Relaxed structures from a DFT study of these cases, among others:
- the reaction HCl(g) → HCl(surface, split or whole) on hydroxylated monoclinic ZrO2(001), with 7.5 bridging OH per nm², after adsorbing 0.9 HCl per nm²
- the removal of one surface atom as H2O(g) on hydroxylated monoclinic ZrO2(001), with 7.5 bridging OH per nm², after adsorbing 0.9 HCl per nm²
- the reaction HCl(g) → HCl(surface, split or whole) on hydroxylated monoclinic ZrO2(001), with 7.5 bridging OH per nm², after adsorbing 1.9 HCl per nm²
- the removal of one surface atom as H2O(g) on hydroxylated monoclinic ZrO2(001), with 7.5 bridging OH per nm², after adsorbing 1.9 HCl per nm²
- the reaction HCl(g) → HCl(surface, split or whole) on hydroxylated monoclinic ZrO2(001), with 7.5 bridging OH per nm², after adsorbing 3.7 HCl per nm²
- the removal of one surface atom as H2O(g) on hydroxylated monoclinic ZrO2(001), with 7.5 bridging OH per nm², after adsorbing 3.7 HCl per nm²
- the reaction HCl(g) → HCl(surface, split or whole) on hydroxylated monoclinic ZrO2(001), with 7.5 bridging OH per nm², after adsorbing 5.6 HCl per nm²
- the removal of one surface atom as ZrCl4(g) on hydroxylated monoclinic ZrO2(001), with 7.5 bridging OH per nm², after adsorbing 5.6 HCl per nm²

They can include metastable forms and reference structures, such as a clean host or a free molecule. Learned potentials proposed many of the starting structures, and made any amorphous part.

The starting surface (H16O72Zr32), relaxed in r2SCAN+rVV10 with the first 36 atoms held:
120
Lattice="10.2553 0 0 0 10.4642 0 0 0 31" pbc="T T F"
H 3.344 1.965 2.001
H 8.471 1.965 2.001
H 3.344 7.197 2
H 8.47 7.197 2.002
O 3.894 1.322 2.456
O 9.021 1.323 2.457
O 3.893 6.554 2.456
O 9.021 6.554 2.457
H 0.603 0.282 2.557
H 5.73 0.278 2.562
H 0.602 5.511 2.561
H 5.73 5.51 2.561
O 4.349 3.903 2.783
O 9.478 3.904 2.783
O 4.349 9.136 2.783
O 9.477 9.136 2.783
O 1.222 0.825 3.076
O 6.349 0.824 3.077
O 1.222 6.057 3.077
O 6.349 6.056 3.077
Zr 3.026 5.014 3.702
Zr 8.153 5.014 3.702
Zr 3.026 10.246 3.702
Zr 8.154 10.246 3.702
Zr 5.121 2.435 3.93
Zr 10.249 2.435 3.93
Zr 5.122 7.667 3.93
Zr 10.249 7.667 3.93
O 1.74 3.493 4.247
O 6.868 3.492 4.246
O 1.74 8.725 4.247
O 6.868 8.724 4.247
O 3.649 1.244 5.036
O 8.777 1.244 5.037
O 3.649 6.476 5.036
O 8.777 6.476 5.036
O 4.068 3.924 5.338
O 9.196 3.924 5.338
O 4.068 9.156 5.338
O 9.196 9.156 5.338
O 0.861 1.639 5.845
O 5.987 1.64 5.846
O 0.86 6.871 5.846
O 5.987 6.871 5.846
Zr 2.496 2.799 6.241
Zr 7.624 2.798 6.241
Zr 2.497 8.03 6.241
Zr 7.624 8.031 6.241
Zr 4.759 0.222 6.675
Zr 9.886 0.222 6.675
Zr 4.759 5.454 6.675
Zr 9.886 5.454 6.675
O 1.314 4.283 6.994
O 6.441 4.283 6.994
O 1.314 9.515 6.994
O 6.441 9.515 6.994
O 3.189 1.336 7.628
O 8.317 1.337 7.629
O 3.189 6.568 7.629
O 8.317 6.569 7.629
O 3.659 3.878 7.921
O 8.787 3.878 7.922
O 3.66 9.11 7.922
O 8.787 9.11 7.922
O 0.403 0.927 8.567
O 5.53 0.927 8.567
O 0.403 6.16 8.567
O 5.53 6.159 8.567
Zr 2.094 4.994 8.877
Zr 7.221 4.994 8.877
Zr 2.093 10.226 8.877
Zr 7.221 10.226 8.878
Zr 4.35 2.425 9.312
Zr 9.477 2.425 9.312
Zr 4.35 7.656 9.312
Zr 9.478 7.657 9.312
O 0.878 3.556 9.687
O 6.005 3.556 9.687
O 0.877 8.789 9.688
O 6.006 8.788 9.688
O 2.772 1.296 10.224
O 7.899 1.296 10.224
O 2.772 6.528 10.224
O 7.9 6.528 10.225
O 3.214 3.98 10.504
O 8.341 3.979 10.505
O 3.214 9.212 10.505
O 8.342 9.212 10.505
O 5.082 1.764 11.329
O 10.209 1.764 11.328
O 5.082 6.996 11.329
O 10.209 6.997 11.331
Zr 1.722 2.781 11.614
Zr 6.85 2.781 11.614
Zr 1.723 8.013 11.615
Zr 6.851 8.013 11.615
Zr 3.808 0.22 11.858
Zr 8.936 0.22 11.858
Zr 3.808 5.452 11.858
Zr 8.936 5.452 11.858
O 0.512 4.428 12.423
O 5.64 4.428 12.423
O 0.513 9.662 12.422
O 5.64 9.66 12.422
O 2.478 1.323 12.789
O 7.607 1.324 12.79
O 2.48 6.556 12.79
O 7.607 6.556 12.79
H 1.128 4.994 12.924
H 6.255 4.993 12.925
H 1.128 10.23 12.922
H 6.256 10.226 12.924
O 2.956 3.899 13.085
O 8.084 3.9 13.085
O 2.957 9.132 13.085
O 8.084 9.131 13.085
H 3.493 3.252 13.549
H 8.621 3.251 13.548
H 3.494 8.483 13.547
H 8.622 8.485 13.55

The surface at one coverage (ClH17O72Zr32), relaxed in r2SCAN+rVV10 with the first 36 atoms held:
122
Lattice="10.2553 0 0 0 10.4642 0 0 0 31" pbc="T T F"
H 3.344 1.965 2.001
H 8.471 1.965 2.001
H 3.344 7.197 2
H 8.47 7.197 2.002
O 3.894 1.322 2.456
O 9.021 1.323 2.457
O 3.893 6.554 2.456
O 9.021 6.554 2.457
H 0.603 0.282 2.557
H 5.73 0.278 2.562
H 0.602 5.511 2.561
H 5.73 5.51 2.561
O 4.349 3.903 2.783
O 9.478 3.904 2.783
O 4.349 9.136 2.783
O 9.477 9.136 2.783
O 1.222 0.825 3.076
O 6.349 0.824 3.077
O 1.222 6.057 3.077
O 6.349 6.056 3.077
Zr 3.026 5.014 3.702
Zr 8.153 5.014 3.702
Zr 3.026 10.246 3.702
Zr 8.154 10.246 3.702
Zr 5.121 2.435 3.93
Zr 10.249 2.435 3.93
Zr 5.122 7.667 3.93
Zr 10.249 7.667 3.93
O 1.74 3.493 4.247
O 6.868 3.492 4.246
O 1.74 8.725 4.247
O 6.868 8.724 4.247
O 3.649 1.244 5.036
O 8.777 1.244 5.037
O 3.649 6.476 5.036
O 8.777 6.476 5.036
O 4.069 3.926 5.332
O 9.205 3.925 5.329
O 4.069 9.155 5.33
O 9.201 9.158 5.332
O 0.852 1.652 5.859
O 5.974 1.663 5.865
O 0.855 6.883 5.858
O 5.971 6.901 5.864
Zr 2.495 2.807 6.242
Zr 7.626 2.808 6.235
Zr 2.499 8.035 6.24
Zr 7.627 8.033 6.237
Zr 4.761 0.211 6.672
Zr 9.885 0.216 6.67
Zr 4.758 5.449 6.668
Zr 9.9 5.443 6.678
O 6.477 4.341 6.933
O 1.335 4.301 6.988
O 1.326 9.537 6.972
O 6.466 9.545 6.958
O 3.18 1.34 7.64
O 8.316 1.338 7.628
O 3.179 6.567 7.647
O 8.314 6.564 7.64
O 3.672 3.878 7.911
O 8.8 3.871 7.898
O 3.657 9.1 7.904
O 8.789 9.1 7.91
O 0.388 0.897 8.586
O 5.493 0.857 8.58
O 0.391 6.123 8.59
O 5.504 6.108 8.587
Zr 2.13 5.016 8.905
Zr 7.218 4.992 8.857
Zr 2.102 10.233 8.861
Zr 7.234 10.244 8.861
Zr 4.339 2.411 9.293
Zr 9.471 2.421 9.293
Zr 4.33 7.63 9.315
Zr 9.441 7.619 9.303
O 6.118 3.384 9.5
O 0.89 8.739 9.628
O 6.03 8.768 9.632
O 0.926 3.515 9.655
O 7.95 1.267 10.238
O 2.763 1.289 10.259
O 2.788 6.506 10.295
O 7.872 6.497 10.25
O 3.265 3.979 10.495
O 8.383 3.975 10.456
O 3.218 9.223 10.466
O 8.352 9.2 10.486
O 5.079 1.75 11.299
O 10.215 1.809 11.348
O 10.157 6.975 11.31
O 5.071 7.063 11.274
Zr 1.739 2.81 11.537
Zr 6.801 2.853 11.523
Zr 1.628 8.124 11.572
Zr 6.739 8.203 11.606
Zr 3.92 0.125 11.832
Zr 9.088 0.139 11.81
Zr 8.911 5.423 11.809
O 5.753 4.461 11.921
Zr 4.034 5.415 11.923
O 0.495 4.441 12.316
O 0.54 9.66 12.254
O 5.627 9.683 12.285
H 1.122 5.14 12.634
O 2.177 6.452 12.826
O 2.369 1.208 12.878
O 7.626 1.314 12.88
O 7.594 6.624 12.908
H 1.696 0.5 12.987
O 3.035 3.769 12.96
O 8.082 3.903 13.045
O 3.018 9.022 13.045
O 8.117 9.194 13.088
H 7.022 0.645 13.241
H 6.928 6.155 13.445
H 3.675 8.43 13.442
H 8.619 3.279 13.54
H 8.627 8.529 13.558
H 2.42 6.609 13.748
H 3.029 3.593 13.903
Cl 4.721 6.245 14.298

The surface at one coverage (Cl2H18O72Zr32), relaxed in r2SCAN+rVV10 with the first 36 atoms held:
124
Lattice="10.2553 0 0 0 10.4642 0 0 0 31" pbc="T T F"
H 3.344 1.965 2.001
H 8.471 1.965 2.001
H 3.344 7.197 2
H 8.47 7.197 2.002
O 3.894 1.322 2.456
O 9.021 1.323 2.457
O 3.893 6.554 2.456
O 9.021 6.554 2.457
H 0.603 0.282 2.557
H 5.73 0.278 2.562
H 0.602 5.511 2.561
H 5.73 5.51 2.561
O 4.349 3.903 2.783
O 9.478 3.904 2.783
O 4.349 9.136 2.783
O 9.477 9.136 2.783
O 1.222 0.825 3.076
O 6.349 0.824 3.077
O 1.222 6.057 3.077
O 6.349 6.056 3.077
Zr 3.026 5.014 3.702
Zr 8.153 5.014 3.702
Zr 3.026 10.246 3.702
Zr 8.154 10.246 3.702
Zr 5.121 2.435 3.93
Zr 10.249 2.435 3.93
Zr 5.122 7.667 3.93
Zr 10.249 7.667 3.93
O 1.74 3.493 4.247
O 6.868 3.492 4.246
O 1.74 8.725 4.247
O 6.868 8.724 4.247
O 3.649 1.244 5.036
O 8.777 1.244 5.037
O 3.649 6.476 5.036
O 8.777 6.476 5.036
O 4.072 3.924 5.334
O 9.2 3.924 5.334
O 4.072 9.156 5.328
O 9.199 9.156 5.328
O 0.851 1.656 5.857
O 5.979 1.656 5.857
O 0.852 6.888 5.858
O 5.979 6.888 5.858
Zr 2.495 2.808 6.24
Zr 7.622 2.808 6.24
Zr 2.5 8.033 6.235
Zr 7.628 8.033 6.235
Zr 4.756 0.216 6.668
Zr 9.884 0.217 6.668
Zr 4.77 5.444 6.676
Zr 9.898 5.445 6.676
O 1.341 4.314 6.97
O 6.469 4.314 6.97
O 1.328 9.54 6.959
O 6.456 9.541 6.959
O 3.183 1.342 7.635
O 8.31 1.342 7.636
O 3.181 6.562 7.649
O 8.308 6.562 7.649
O 3.674 3.877 7.915
O 8.802 3.877 7.915
O 3.654 9.101 7.895
O 8.781 9.101 7.895
O 0.381 0.891 8.572
O 5.509 0.891 8.572
O 0.389 6.117 8.58
O 5.516 6.116 8.58
Zr 2.101 10.24 8.847
Zr 7.229 10.24 8.847
Zr 2.115 5.002 8.895
Zr 7.242 5.002 8.895
Zr 4.35 2.425 9.3
Zr 9.477 2.425 9.301
Zr 4.311 7.615 9.3
Zr 9.438 7.615 9.3
O 0.969 3.445 9.594
O 6.097 3.445 9.593
O 0.876 8.768 9.617
O 6.003 8.767 9.616
O 2.796 1.283 10.249
O 7.924 1.283 10.249
O 2.737 6.507 10.288
O 7.865 6.507 10.288
O 3.276 3.991 10.504
O 8.404 3.991 10.504
O 3.207 9.219 10.456
O 8.335 9.219 10.456
O 5.028 7.01 11.24
O 10.156 7.01 11.24
O 5.092 1.757 11.316
O 10.22 1.757 11.316
Zr 1.744 2.759 11.515
Zr 6.872 2.759 11.515
Zr 1.593 8.162 11.565
Zr 6.721 8.162 11.565
Zr 3.938 0.102 11.827
Zr 9.066 0.102 11.827
Zr 3.85 5.479 11.927
Zr 8.978 5.479 11.927
O 0.552 4.415 12.116
O 5.68 4.415 12.116
O 0.523 9.67 12.285
O 5.651 9.67 12.285
H 1.094 5.04 12.642
H 6.222 5.04 12.642
O 2.152 6.48 12.783
O 7.28 6.48 12.783
O 2.4 1.188 12.871
O 7.528 1.188 12.871
H 1.734 0.489 13.039
H 6.862 0.489 13.038
O 2.974 3.775 12.958
O 8.101 3.775 12.958
O 3.024 9.025 13.028
O 8.152 9.025 13.028
H 3.619 8.415 13.49
H 8.747 8.415 13.49
H 2.195 6.59 13.742
H 7.323 6.59 13.742
H 3.006 3.592 13.9
H 8.133 3.592 13.9
Cl 4.576 6.245 14.303
Cl 9.703 6.245 14.303

The surface at one coverage (Cl4H20O72Zr32), relaxed in r2SCAN+rVV10 with the first 36 atoms held:
128
Lattice="10.2553 0 0 0 10.4642 0 0 0 31" pbc="T T F"
H 3.344 1.965 2.001
H 8.471 1.965 2.001
H 3.344 7.197 2
H 8.47 7.197 2.002
O 3.894 1.322 2.456
O 9.021 1.323 2.457
O 3.893 6.554 2.456
O 9.021 6.554 2.457
H 0.603 0.282 2.557
H 5.73 0.278 2.562
H 0.602 5.511 2.561
H 5.73 5.51 2.561
O 4.349 3.903 2.783
O 9.478 3.904 2.783
O 4.349 9.136 2.783
O 9.477 9.136 2.783
O 1.222 0.825 3.076
O 6.349 0.824 3.077
O 1.222 6.057 3.077
O 6.349 6.056 3.077
Zr 3.026 5.014 3.702
Zr 8.153 5.014 3.702
Zr 3.026 10.246 3.702
Zr 8.154 10.246 3.702
Zr 5.121 2.435 3.93
Zr 10.249 2.435 3.93
Zr 5.122 7.667 3.93
Zr 10.249 7.667 3.93
O 1.74 3.493 4.247
O 6.868 3.492 4.246
O 1.74 8.725 4.247
O 6.868 8.724 4.247
O 3.649 1.244 5.036
O 8.777 1.244 5.037
O 3.649 6.476 5.036
O 8.777 6.476 5.036
O 4.068 3.92 5.335
O 9.196 3.92 5.335
O 4.068 9.152 5.335
O 9.196 9.152 5.335
O 0.868 1.631 5.83
O 5.995 1.631 5.831
O 0.868 6.863 5.83
O 5.996 6.863 5.83
Zr 2.493 2.802 6.238
Zr 7.621 2.802 6.238
Zr 2.493 8.035 6.238
Zr 7.621 8.034 6.238
Zr 4.766 0.22 6.67
Zr 9.894 0.22 6.67
Zr 4.766 5.452 6.67
Zr 9.894 5.453 6.67
O 1.309 4.276 6.994
O 6.437 4.276 6.993
O 1.309 9.508 6.994
O 6.437 9.508 6.994
O 3.186 1.336 7.647
O 8.313 1.336 7.647
O 3.186 6.568 7.647
O 8.313 6.568 7.647
O 3.651 3.884 7.916
O 8.778 3.884 7.916
O 3.651 9.116 7.916
O 8.778 9.116 7.916
O 0.425 0.951 8.522
O 5.552 0.951 8.522
O 0.425 6.183 8.521
O 5.552 6.183 8.521
Zr 2.104 5.006 8.88
Zr 7.232 5.006 8.88
Zr 2.104 10.238 8.88
Zr 7.232 10.238 8.88
Zr 4.323 2.394 9.303
Zr 9.451 2.395 9.303
Zr 4.323 7.627 9.303
Zr 9.451 7.627 9.303
O 0.859 3.573 9.672
O 5.987 3.573 9.672
O 0.859 8.806 9.672
O 5.987 8.805 9.672
O 2.742 1.294 10.276
O 7.869 1.294 10.276
O 2.742 6.526 10.276
O 7.869 6.526 10.276
O 3.227 3.994 10.507
O 8.354 3.994 10.507
O 3.227 9.226 10.507
O 8.354 9.226 10.507
O 5.076 1.663 11.18
O 10.204 1.662 11.18
O 5.077 6.894 11.18
O 10.204 6.894 11.18
Zr 1.679 2.797 11.496
Zr 6.806 2.797 11.496
Zr 1.679 8.029 11.496
Zr 6.806 8.029 11.496
Zr 3.851 0.208 11.97
Zr 8.979 0.207 11.97
Zr 3.852 5.44 11.97
Zr 8.979 5.439 11.97
O 0.406 4.223 12.353
O 5.534 4.223 12.352
O 0.405 9.454 12.353
O 5.533 9.454 12.353
O 2.191 1.178 12.752
O 7.318 1.178 12.752
O 2.191 6.41 12.752
O 7.319 6.41 12.752
O 2.854 3.766 13.04
O 7.981 3.766 13.04
O 2.853 8.998 13.04
O 7.98 8.998 13.04
H 0.81 4.54 13.176
H 5.938 4.54 13.175
H 0.807 9.768 13.178
H 5.935 9.768 13.178
H 3.413 3.207 13.599
H 8.541 3.207 13.599
H 3.414 8.439 13.599
H 8.541 8.439 13.599
H 2.025 1.203 13.704
H 7.152 1.203 13.704
H 2.034 6.439 13.706
H 7.162 6.439 13.706
Cl 4.651 1.075 14.279
Cl 9.778 1.075 14.279
Cl 4.649 6.309 14.278
Cl 9.776 6.308 14.278

The surface at one coverage (Cl6H22O72Zr32), relaxed in r2SCAN+rVV10 with the first 36 atoms held:
132
Lattice="10.2553 0 0 0 10.4642 0 0 0 31" pbc="T T F"
H 3.344 1.965 2.001
H 8.471 1.965 2.001
H 3.344 7.197 2
H 8.47 7.197 2.002
O 3.894 1.322 2.456
O 9.021 1.323 2.457
O 3.893 6.554 2.456
O 9.021 6.554 2.457
H 0.603 0.282 2.557
H 5.73 0.278 2.562
H 0.602 5.511 2.561
H 5.73 5.51 2.561
O 4.349 3.903 2.783
O 9.478 3.904 2.783
O 4.349 9.136 2.783
O 9.477 9.136 2.783
O 1.222 0.825 3.076
O 6.349 0.824 3.077
O 1.222 6.057 3.077
O 6.349 6.056 3.077
Zr 3.026 5.014 3.702
Zr 8.153 5.014 3.702
Zr 3.026 10.246 3.702
Zr 8.154 10.246 3.702
Zr 5.121 2.435 3.93
Zr 10.249 2.435 3.93
Zr 5.122 7.667 3.93
Zr 10.249 7.667 3.93
O 1.74 3.493 4.247
O 6.868 3.492 4.246
O 1.74 8.725 4.247
O 6.868 8.724 4.247
O 3.649 1.244 5.036
O 8.777 1.244 5.037
O 3.649 6.476 5.036
O 8.777 6.476 5.036
O 4.069 3.919 5.341
O 9.197 3.919 5.342
O 4.065 9.15 5.348
O 9.193 9.15 5.348
O 0.869 1.633 5.829
O 5.996 1.633 5.829
O 0.868 6.869 5.828
O 5.995 6.869 5.828
Zr 2.488 2.808 6.239
Zr 7.616 2.808 6.239
Zr 2.488 8.036 6.245
Zr 7.616 8.036 6.245
Zr 4.769 0.223 6.67
Zr 9.897 0.223 6.67
Zr 4.769 5.457 6.668
Zr 9.896 5.457 6.668
O 1.322 4.295 6.985
O 6.45 4.295 6.985
O 1.311 9.505 7.005
O 6.439 9.505 7.005
O 3.192 1.348 7.635
O 8.32 1.348 7.635
O 3.204 6.584 7.633
O 8.331 6.584 7.633
O 3.653 3.904 7.938
O 8.781 3.904 7.938
O 3.654 9.137 7.965
O 8.782 9.137 7.965
O 0.43 0.946 8.512
O 5.558 0.946 8.512
O 0.437 6.189 8.524
O 5.564 6.189 8.524
Zr 2.11 5.012 8.897
Zr 7.238 5.012 8.897
Zr 2.094 10.237 8.915
Zr 7.222 10.237 8.915
Zr 4.31 2.387 9.278
Zr 9.438 2.387 9.278
Zr 4.343 7.637 9.295
Zr 9.471 7.637 9.295
O 0.874 3.557 9.627
O 6.001 3.556 9.627
O 0.897 8.785 9.701
O 6.025 8.785 9.701
O 2.786 1.256 10.249
O 7.913 1.256 10.249
O 2.798 6.531 10.232
O 7.926 6.531 10.232
O 3.214 3.959 10.588
O 8.341 3.959 10.588
O 3.249 9.182 10.632
O 8.376 9.182 10.632
O 5.117 1.628 11.116
O 10.245 1.628 11.116
O 0.014 6.881 11.182
O 5.142 6.881 11.182
Zr 1.591 2.869 11.538
Zr 6.719 2.869 11.538
Zr 1.723 7.955 11.53
Zr 6.851 7.954 11.53
Zr 3.909 0.258 11.931
Zr 9.037 0.258 11.931
Zr 4.042 5.375 11.952
Zr 9.17 5.375 11.952
O 0.435 4.182 12.327
O 5.563 4.182 12.327
O 0.446 9.458 12.311
O 5.574 9.458 12.311
O 2.26 1.232 12.713
O 7.387 1.232 12.713
O 2.302 6.297 12.693
O 7.43 6.297 12.693
H 0.747 9.675 13.208
H 5.874 9.675 13.208
O 2.993 3.716 13.287
O 8.121 3.716 13.287
H 2.01 1.184 13.648
H 7.138 1.184 13.648
H 3.649 3.066 13.643
H 8.777 3.066 13.643
H 2.097 6.194 13.657
H 7.224 6.194 13.658
Cl 2.916 8.937 13.675
Cl 8.043 8.937 13.675
O 4.594 6.064 14.015
O 9.721 6.064 14.016
H 2.54 4.152 14.098
H 7.668 4.152 14.098
Cl 4.782 1.305 14.189
Cl 9.909 1.305 14.189
H 0.249 5.691 14.503
H 5.376 5.691 14.503
H 3.885 6.163 14.682
H 9.013 6.163 14.683
Cl 1.957 5.308 15.472
Cl 7.083 5.307 15.472

The surface at one coverage (Cl8H24O72Zr32), relaxed in r2SCAN+rVV10 with the first 36 atoms held:
136
Lattice="10.2553 0 0 0 10.4642 0 0 0 31" pbc="T T F"
H 3.344 1.965 2.001
H 8.471 1.965 2.001
H 3.344 7.197 2
H 8.47 7.197 2.002
O 3.894 1.322 2.456
O 9.021 1.323 2.457
O 3.893 6.554 2.456
O 9.021 6.554 2.457
H 0.603 0.282 2.557
H 5.73 0.278 2.562
H 0.602 5.511 2.561
H 5.73 5.51 2.561
O 4.349 3.903 2.783
O 9.478 3.904 2.783
O 4.349 9.136 2.783
O 9.477 9.136 2.783
O 1.222 0.825 3.076
O 6.349 0.824 3.077
O 1.222 6.057 3.077
O 6.349 6.056 3.077
Zr 3.026 5.014 3.702
Zr 8.153 5.014 3.702
Zr 3.026 10.246 3.702
Zr 8.154 10.246 3.702
Zr 5.121 2.435 3.93
Zr 10.249 2.435 3.93
Zr 5.122 7.667 3.93
Zr 10.249 7.667 3.93
O 1.74 3.493 4.247
O 6.868 3.492 4.246
O 1.74 8.725 4.247
O 6.868 8.724 4.247
O 3.649 1.244 5.036
O 8.777 1.244 5.037
O 3.649 6.476 5.036
O 8.777 6.476 5.036
O 4.075 3.919 5.339
O 9.196 3.924 5.327
O 4.075 9.151 5.339
O 9.196 9.156 5.326
O 6.003 1.614 5.812
O 6.003 6.846 5.811
O 0.835 1.693 5.888
O 0.835 6.925 5.888
Zr 7.619 2.795 6.226
Zr 7.619 8.028 6.225
Zr 2.497 2.817 6.253
Zr 2.497 8.049 6.253
Zr 4.756 0.229 6.672
Zr 9.905 0.203 6.665
Zr 9.905 5.435 6.665
Zr 4.756 5.461 6.672
O 1.38 4.365 6.931
O 1.38 9.598 6.931
O 6.42 4.258 7.008
O 6.42 9.49 7.008
O 8.328 1.339 7.628
O 8.328 6.571 7.628
O 3.182 1.343 7.66
O 3.182 6.575 7.66
O 3.673 3.898 7.948
O 8.781 3.875 7.877
O 3.673 9.13 7.948
O 8.781 9.107 7.877
O 5.584 1.008 8.483
O 5.584 6.24 8.483
O 0.349 0.792 8.616
O 0.349 6.024 8.617
Zr 2.105 4.992 8.914
Zr 7.235 5.016 8.85
Zr 2.105 10.224 8.914
Zr 7.235 10.248 8.85
Zr 4.322 2.394 9.31
Zr 9.479 2.408 9.253
Zr 4.322 7.627 9.31
Zr 9.479 7.64 9.253
O 1.037 3.329 9.442
O 1.037 8.561 9.442
O 5.954 3.646 9.74
O 5.954 8.878 9.74
O 7.901 1.296 10.24
O 7.901 6.528 10.24
O 2.782 1.271 10.28
O 2.782 6.503 10.28
O 8.379 4.004 10.425
O 8.379 9.236 10.425
O 3.254 3.958 10.614
O 3.254 9.19 10.614
O 5.17 1.564 11.122
O 5.17 6.796 11.122
O 10.121 1.879 11.252
O 10.121 7.111 11.252
Zr 1.655 2.766 11.466
Zr 6.87 2.809 11.466
Zr 1.655 7.998 11.466
Zr 6.87 8.041 11.466
O 0.609 4.572 11.74
O 0.609 9.805 11.74
Zr 8.967 0.223 11.901
Zr 8.967 5.455 11.901
Zr 4.002 0.198 11.977
Zr 4.002 5.43 11.977
H 1.166 5.17 12.296
H 1.166 10.402 12.296
O 5.48 4.012 12.487
O 5.48 9.244 12.487
O 2.242 1.122 12.692
O 2.242 6.354 12.692
O 7.338 1.204 12.753
O 7.338 6.436 12.753
O 8.165 3.763 12.863
O 8.165 8.995 12.863
H 6.702 0.997 13.471
H 5.604 3.973 13.461
H 6.702 6.229 13.471
H 5.604 9.205 13.461
Cl 2.649 3.707 13.646
Cl 2.649 8.939 13.646
H 2.171 1.201 13.655
H 2.171 6.433 13.655
H 7.955 3.699 13.82
H 7.955 8.931 13.82
Cl 4.757 1.048 14.24
Cl 4.757 6.28 14.24
Cl 9.927 0.765 14.264
Cl 9.927 5.997 14.264
Cl 6.706 3.659 15.518
Cl 6.706 8.891 15.518
H 8.569 0.995 15.607
H 8.569 6.227 15.607
H 7.254 0.202 16.089
H 7.29 1.904 16.053
H 7.254 5.434 16.089
H 7.29 7.136 16.053
O 7.796 1.044 16.26
O 7.796 6.276 16.26
